AlCdCl4 (space group P-1, #2), sheet, 2 monolayers by sX-LDA → ionization potential 6.97 eV
AgPbI3 (space group Cmc21), sheet, 1 layer by r²SCAN+D3(BJ) → ionization potential 6.42 eV
ordered Rb0.5Na2.5As(010) (space group Immm, #71), 8.9 Å thick layer by HSE06 → ionization potential 2.87 eV
ordered Cs0.6Rb0.4I, (100) film, slab thickness ca. 8 Å, Miller indices {211} in the underlying cubic lattice, Na substitution at the outermost Cs positions by r2SCAN → ionization potential 6.07 eV